Formula  Space group  Case  Functional  Result  observed
aluminum tungsten oxide Al2WO6  P42/mnm  temperature: 300  Boltzmann equation in the hybrid HSE06  average lattice thermal conductivity at room temperature from the Boltzmann transport equation (HSE06) 12.92 W/(m·K); lowest principal lattice thermal conductivity (LTC) at room temperature from an HSE06 phonon BTE calculation 11.53 W/(m·K); κ_L,max/κ_L,min at room temperature (HSE06, BTE) 1.18; HSE06-BTE average phonon linewidth normalized by frequency at room temperature 1.60 %; coherence (tunnelling) conductivity normalised to total κ_L at room temperature (HSE06 + BTE) 5.00 %  -
lithium copper oxide Li5CuO3  Imm2  -  r2SCAN+U  calculated density 3.16 g cm⁻³; ΔE vs. competing phases 105 meV/atom  -
Be3GePN5  P1  temperature: 300  Boltzmann equation in PET-MAD, on a structure that the potential relaxed and DFT didn't  off-diagonal share of the lattice thermal conductivity at room temperature in an MLIP-based BTE calculation 0.17 %; fraction of the scattering of heat-carrying phonons arising from four-phonon (4ph) processes at room temperature in a Boltzmann transport calculation with a machine learning interatomic potential (MLIP) 1.4 %; κ-weighted median phonon MFP (MLIP, BTE, 300 K) 194.6 nm; phonon thermal conductivity along a at room temperature from the BTE with MLIP force constants 67.79 W/(m·K); lattice contribution to the thermal conductivity along b at room temperature (Boltzmann transport, ML interatomic potential) 59.51 W/(m·K); phonon thermal conductivity along the c axis at room temperature from the BTE with an ML potential 63.63 W/(m·K)  -
Cd2Te3O8  P1  -  strained cells' stresses (r2SCAN)  longitudinal elastic constant supplied to AMSET 51 GPa  -
chalcopyrite CuBS2  -  -  r2SCAN  calculated density 4.08 g cm⁻³; ΔE vs. competing phases -15 meV/atom  -
ScZrNb3C3N2  R3m  -  r2SCAN  shear modulus 193 GPa; Young's modulus (Y) 469 GPa  -
cubic zinc peroxide  -  -  r2SCAN+rVV10  calculated density 5.65 g cm⁻³; ΔE vs. competing phases 185 meV/atom; atomization energy per atom 3.41 eV per atom  density 5.5 g/cm³ (298 K)
MoSi2N4  P63/mmc  -  r2SCAN  calculated smallest direct gap 2.23 eV  -